DFT results

MgZnSe2 in P-4m2, interstitial Cl, an ordered alloy by r²SCAN+rVV10 (remark: a lower state may be missing; the guest may have taken a host atom's site) => number of singly occupied orbitals in the +1 charge state 0.0
In-Ga-Zn oxide (amorphous, 5:1:3 metal atomic ratio), O atom (bonded to 3 In; 2.79 Å from the defect) at two interstitial H from a split H2 (charge 0; as one H on metal and a hydroxyl; the metals nearest to either H are Zn at 1.7 Å, Zn at 2.0 Å, In at 2.5 Å, In at 2.6 Å and In at 2.6 Å) by r2SCAN meta-GGA (remark: not checked against measurements; a learned potential made the glass; with the core hole its sign may differ) => initial-state ΔBE(O 1s) vs. the O mean in the defect-free film -0.16 eV, defect-induced initial-state shift in the O 1s binding energy of the same atom 0.01 eV
bare Ta(110), ordered monolayer of the phosphonic acid C10H6F17O3P (R-PO(OH)2 → RPO3* + H2, R = 1H,1H,2H,2H-perfluorodecyl), 3.72 molecules per nm², 2 per cell by rev-vdW-DF2 (remark: this kind of calculation missed its lab check; such tilts were far too large) => mean polar angle of the tail axes w.r.t. the surface normal 7 deg
reaction of the HF₂⁻ anion with VO(OH)₂–OVO(OH)₂ (model compound for V₂O₅) that cleaves the V–O linkage in water, plus 3 explicit H2O, etchant conc. 1 M, route beginning with attachment of the incoming group to the metal by r²SCAN-D4/SMD//B3LYP-D4 (remark: this method missed its lab check; in ωB97M-V/SMD it lies below a neighboring minimum, so is no barrier from that side; includes the metal's uptake of water; the metal may hold too few waters; forms with a further bridge, which can be much lower, were left out) => Gibbs free energy of TS3 (H transfer) relative to the separated reactants at 25 °C -15.8 kJ mol⁻¹
a-Ga-Zn-O (cation ratio Ga:Zn = 1:2), O atom (bonded to 4 Zn; 3.36 Å from the defect) at interstitial H (charge -1; as a hydroxyl; nearest metals Zn at 2.2 Å, Zn at 2.4 Å, Zn at 2.4 Å, Zn at 2.4 Å and Zn at 2.7 Å) by r2SCAN meta-GGA (remark: not checked against measurements; a learned potential made the glass; metals trap two of the electrons, and in HSE06 such forms are almost never as stable as charge +1; includes a lasting rearrangement of the glass; without the cell's charged background, about 0.2 eV higher per unit of positive charge; with the core hole its sign may differ) => initial-state ΔBE(O 1s) vs. the O mean in the defect-free film -0.04 eV, defect-induced initial-state shift in the O 1s binding energy of the same atom 0.07 eV
bare monoclinic HfO2(-111), reaction ZnEt2 → ZnEt* + Et* (dissociative adsorption), 1.31 nm² cell by r²SCAN+rVV10 => zero-point correction to the barrier height measured from the adsorbed reactants 0.01 eV, ΔZPE (separated reactants → transition state) 0.00 eV, zero-point energy correction to the adsorption energy before reaction -0.01 eV, ZPE(product) − ZPE(separated reactants) 0.00 eV
Hf0.5Zr0.5O2/SiO2 on Si(001), Hf atom (bonded to 1 H at 1.86 Å and 6 O at 2.00 to 2.52 Å; bonded to the added H; 0.9 Å into the amorphous SiO2 from the SiO2/Hf0.5Zr0.5O2 interface nearest the channel's lower face) at interstitial H (charge -1; 1.8 Å into the amorphous SiO2 from the SiO2/Hf0.5Zr0.5O2 interface nearest the channel's lower face) in a stack by PBEsol ΔSCF on HSE06 geometries (remark: atoms' shifts narrowly missed their lab check; one small model of the interface; without the defect, a final state kept from drawing electrons into an empty level; a final state kept from drawing electrons into an empty level; the frozen core made Hf's shifts 21% too large in test molecules) => XPS binding-energy shift of Hf 4f from the same atom's defect-free value -1.02 eV, initial-state term of ΔE_B(Hf 4f) relative to the same atom in the defect-free model -0.95 eV, Hf 4f chemical shift due to final-state effects, relative to the same atom in the defect-free system -0.07 eV
fluorinated wurtzite ZnO(10-10), with 11.9 F per nm², band of the antisymmetric Zn-F stretch of F bonded to three Zn (mixed with the skeletal bend at Zn bonded to four F and O; skeletal bend at Zn bonded to two F and two O; 10 modes per cell), cell covering 1.3 square nanometres by r²SCAN+rVV10 => mean bond length ⟨r⟩ of the stretching bonds 2.014 Å, bond-projected interatomic force constant in Cartesian coordinates 4.1 eV/Å²
pristine Si(100) in the p(2×2) buckled-dimer reconstruction after an uptake of 10.2 H atoms nm⁻², recoil ejection of H from the surface, outward normal impulse on an outermost hydrogen atom bound to 1 surface silicon atom, 1.18 nm² simulation cell at 0 K by r2SCAN meta-GGA (remark: Bader's method divides the host's own bonds unreliably) => mean Bader charge on the bonded Si neighbors before the kick 0.58 e
H* on Si/Ti-terminated TiSi(210), axes b < c < a, the most weakly bound atom of an adsorbed layer of 10.3 H atoms/nm² (10 per cell), with the others left on the surface, most stable site by rev-vdW-DF2 => H height above the topmost atoms of the clean surface 1.08 Å, closest hydrogen–silicon contact distance 1.63 Å, closest hydrogen–titanium contact distance 2.02 Å, nearest-neighbor H–H distance between this atom and the rest of the layer 2.28 Å, q_Bader(H) -0.58 e
rock salt GaN with Sr on 4.17% of the cation sites and Si on 4.17% of the cation sites, stress-free, one quasi-random Ga44Sr2Si2N48 cell by r²SCAN+rVV10 => cell volume normalized per cation site 19.26 Å^3
gas-phase reaction of Pt(CH₃)₂(CO)₂ with CH₃OH giving the oxidative-addition product PtH(CH₃O)(CH₃)₂(CO)₂ by ωB97M-V//ωB97X-D3(BJ) => quantum tunnelling correction factor at 100 °C from the Eckart model for the highest transition state 3.6, quantum tunnelling correction factor at 200 °C from the Eckart model for the highest transition state 2.1, quantum tunnelling correction factor at 300 °C from the Eckart model for the highest transition state 1.6, quantum tunnelling correction factor at 400 °C from the Eckart model for the highest transition state 1.4
In-Ga-Zn oxide (amorphous, 2:1:2 metal atomic ratio), In atom (bonded to 5 O; 3.88 Å from the defect) at interstitial H (charge -1; as a hydroxyl; nearest metals Zn at 2.4 Å, In at 2.5 Å, Zn at 2.7 Å, In at 2.9 Å and In at 3.0 Å) by r2SCAN meta-GGA (remark: not checked against measurements; a learned potential made the glass; it may ionize in a larger cell; metals trap two of the electrons, and in HSE06 such forms are almost never as stable as charge +1; without the cell's charged background, about 0.2 eV higher per unit of positive charge; with the core hole its sign may differ) => initial-state ΔBE(In 1s) vs. the In mean in the defect-free film 0.39 eV, defect-induced initial-state shift in the In 1s binding energy of the same atom -0.06 eV
Pd2Si in P-62m, Sc migration by the vacancy mechanism, on Pd's site, paired with a vacancy of Pd, rich limits set by the pure elements or spontaneous vacancies, ignoring other compounds by optB86b-vdW on r²SCAN geometries (remark: the same calculation in r2SCAN missed its lab check; diffusion in real samples may be far faster) => E_a for diffusion, equilibrium c_v, Pd-rich 2.77 eV, E_a for diffusion, equilibrium c_v, Si-rich 1.76 eV
4H-SiC in P63mc, Al on Si's site next to B on C's site, 4H polytype, charge -1, spin 1/2, on the hexagonal site of Si and the quasi-cubic site of C, about Cs symmetry, nucleus: C with 3 Si at 1.85 Å and 1 Al at 1.96 Å, 3.29 Å from the atom with the most spin by r²SCAN on HSE06 geometries (remark: in a test radical the isotropic part was over 25% off the all-electron value) => A_iso(¹³C) 11.7 MHz, axial component b of the carbon-13 hyperfine tensor (A∥ = a + 2b) 3.58 MHz
acetylacetonate adsorbed on Ir(100), 1.86 nm² cell, acac: acetylacetonate by r²SCAN+rVV10//rev-vdW-DF2 (remark: not checked against measurements; at best metastable in rev-vdW-DF2; lies above a mixture of thinner and denser layers in rev-vdW-DF2) => mean formation energy per adsorbate at 3.8 per nm², referenced to CH₄(g), H₂O(g) and H₂(g) 4.95 eV
B3 AlSb, Bi dopant on an Al site, μ_i = μ_i(pure element) for every species by r²SCAN+rVV10 with HSE06 band edges (remark: not checked against measurements) => defect formation enthalpy with the Fermi energy at midgap 1.79 eV, preferred defect charge q with the electron chemical potential at mid-gap 0.00 e
alpha-cristobalite SiO₂ (101) surface carrying 4.9 × 10¹⁴ single silanols/cm², band of the bend of CH bonded to two C and Hf (the 2nd highest in wavenumber of 6 such; 2 modes per cell) at the reacting site before the step O-Hf(C5H5)2Cl* + H2O → O-Hf(C5H5)2(OH)* + HCl (earlier: HfCp2Cl2 binds at O-H and loses Cl as HCl), cell covering 1.6 square nanometres by rev-vdW-DF2 (remark: not checked against measurements) => IR band intensity per simulation cell (electric field along the surface normal) 0.1 km/mol
In-Ga-Zn oxide (amorphous, 2:3:1 metal atomic ratio), O atom (bonded to 2 In and 2 Ga; 3.38 Å from the defect) at an O vacancy holding one H (charge -1; as H on metal; the missing O was bonded to 1 In, 1 Ga and 2 Zn; nearest metals Zn at 1.8 Å, Zn at 1.9 Å, Ga at 2.1 Å, In at 2.4 Å and In at 3.4 Å) by LAK on r²SCAN geometries (remark: such values missed their lab check; a learned potential made the glass; metals trap two of the electrons, and in HSE06 such forms are almost never as stable as charge +1; the sign means little, as η is near 1) => ¹⁷O NMR quadrupolar coupling parameter C_Q 2.12 MHz
the gas-phase dissociative electron attachment e⁻ + CoCp(NCMe) → Co(NCMe) + Cp⁻, NCMe: acetonitrile by PBE0-D3(BJ)//ωB97X-D3(BJ) (remark: not checked against measurements; a ground state's spin is unsure) => thermodynamic energy threshold E_thr at 0 K 2.05 eV
amorphous In-Ga-Zn oxide (In:Ga:Zn = 1:3:2), O atom (bonded to 2 In, 1 Ga and 1 Zn; 3.36 Å from the defect) at interstitial H (charge -1; as H on metal; nearest metals Zn at 1.6 Å, Ga at 1.9 Å, Ga at 2.7 Å, Zn at 2.7 Å and Zn at 3.6 Å) by r2SCAN meta-GGA (remark: such values missed their lab check; a learned potential made the glass; usually not the lowest form at this charge) => ¹⁷O NMR quadrupolar coupling parameter C_Q 3.35 MHz, asymmetry parameter η of the electric field gradient tensor 0.76
gas-phase abstraction from TiI₄ by GeH₃ to form TiI₃ and GeH₃I by ωB97X-D3(BJ) => net atomic charge of Ti in the first product by Hirshfeld partitioning 0.28 e, new Ge–I bond length in the second product 2.49 Å, Mayer bond order of the new Ge-I bond in the second product 1.04, Ge Hirshfeld charge (product 2) 0.27 e
NbN in P-6m2, Bi migration by the vacancy mechanism, on Nb's site, paired with a vacancy of Nb by PBEsol on r²SCAN geometries (remark: not checked against measurements; activation energies built on it missed their lab check) => E_m in the (001) plane 3.20 eV, upper bound on the 3D migration barrier 3.53 eV, maximum saddle-point energy of the dopant-moving jumps, with the lowest dopant–vacancy pair as zero 1.77 eV
a-HfO₂-coated MoS₂ monolayer, Hf atom (bonded to 5 O at 1.95 to 2.24 Å and 1 F at 2.18 Å; bonded to the added F; 2.3 Å into the amorphous HfO2 from the interface) at an O vacancy with added F (charge +1; 1.0 Å into the amorphous HfO2 from the interface) in a stack by HSE06 ΔSCF on HSE06+D3(BJ) geometries (remark: atoms' shifts narrowly missed their lab check; one small model of the interface; the frozen core made Hf's shifts 21% too large in test molecules) => Hf 4f chemical shift from the average binding energy in the bulk-like region of the amorphous HfO₂ in the absence of the defect -0.19 eV